HSE06 gives Sc substituting for Zr in Zr2TiAl (Fm-3m) (1 in 16) a density of states within about 0.4 eV of the Fermi level of 0.481 states/eV per atom, a spin polarisation near the Fermi level of -35.60 %, a net spin moment of the cell of 22.57 μB and a largest spin moment on one atom of 1.876 μB.